HSE predicts that RbIF (space group I4/mmm, #139) has a mean electron effective mass of 0.84 m_e.

HSE gives InAlTe2 (space group I-42d, #122) a mean electron effective mass of 0.34 m_e.